Calculated properties

Formula & Symmetry & Method & Remark & Electron effective mass [m_e] \\
\hline
Zn₅S₄Te & #119 & HSE06 & - & 0.18 \\
SnSi₇C₈ & #160 & HSE06 & - & 0.48 \\
InBa₂AsO₆ & #225 & LAK & - & 0.16 \\
PdRb₂O₂ & #71 & LDA & - & 1.72 \\
TaInF₆ & #166 & TASK & doubtful & 5.35 \\
YSbV₂O₈ & #3 & AK13 & doubtful & 5.22 \\
GaIn₃Te₄I₄ & #1 & rVV10 & - & 0.23 \\
gallium orthoniobate & #216 & MS-B86bl & - & 3.34 \\
NaGaSe2 & I-42d & mTASK & - & 0.59 \\
Pb₆S₅Te & #12 & r²SCAN & doubtful & 0.17 \\
Ag2SrSnCl6 & R3 & r²SCAN+SOC & - & 1.31 \\
Al₂GaAs₂Sb & #119 & HLE17 & - & 0.09 \\